Within PBEsol, Hf2N [P42/mnm] is found to have an electronic density of states near the Fermi level (within about 0.2 eV) of 0.418 states/eV per atom.
hexagonal MoP [P6_3/mmc, No. 194] was studied in vdW-DF2, where its electronic density of states near the Fermi level (within about 0.2 eV) equals 0.429 states/eV per atom and its average vF equals 5.947 10⁵ m/s.
trigonal TaMoW2N4 [P3m1, No. 156] (-3.6% [1-100] uniaxial strain) was studied in PBE, where its electronic density of states near the Fermi level (within about 0.2 eV) equals 0.311 states/eV per atom, its strain energy per atom equals 23.45 meV atom⁻¹ and its uniaxial stress (+ tensile, − compressive) equals -20.89 GPa.
monoclinic TiPt4Si3 [Pm, No. 6] was studied in PBE, where its electronic density of states near the Fermi level (within about 0.2 eV) equals 0.352 states/eV per atom.